First-principles data

NaAlSe2 in I-42d; r²SCAN; net magnetic moment μ: 0.00 μB per atom